Computed values

## diamond cubic Si in Fd-3m, Ta on Si's site, charge 0, spin 1/2, about D2d symmetry, nucleus: Si with 4 Si at 2.35 to 2.36 Å, 3.9 Å from the atom with the most spin, mean of 8 alike
r2SCAN on HSE06 geometries results
remark: the isotropic part lacks core polarization
isotropic HFCC of ²⁹Si: -36.9 MHz
b(²⁹Si) (A∥ = a + 2b): -1.24 MHz